formula & symmetry & system & functional & result \\
\hline
NbAsP & C2/m & - & r²SCAN & lowest q = 0 optical phonon frequency ν$_{opt}$ (minus sign if imaginary) 145.0 cm^-1 \\
RuPtO$_{4}$ & #65 & -1.2% biaxial strain in the (001) plane & GGA-PBEsol & average volume per atom 10 A^3/atom \\
TiTaWRh & #216 & - & r²SCAN & resistivity ρ at 300 K 15 μΩ cm \\
Co$_{2}$NiAl$_{3}$ & #12 & -4.5% biaxial strain in the (001) plane, other dimensions held & DFT-LDA & computed E$_{g}$ 0.0 eV \\